## CsAuZnSe2 [#67]
r2SCAN+D4 results
ΔEf: -0.87 eV per atom